{"compound": "thiospinel Co3S4", "system": "(110)-plane biaxial strain: -1.5%", "method": "r2SCAN", "calculated VBM–CBM gap [eV]": 0.00}
{"compound": "MgPbF4", "space_group": "Pmn2_1", "method": "PBE", "atomic volume [Å³/atom]": 13.7}
{"compound": "Si2CGe", "space_group": "I-42d", "system": "+2% biaxial strain in the (001) plane, other dimensions held", "method": "GLLB-SC", "harmonic mean of the directional hole effective masses [m_e]": 0.466}
{"compound": "Bi3SbS3Te3", "system": "sheet", "method": "r2SCAN", "remark": "doubtful", "electron affinity [eV]": 4.85}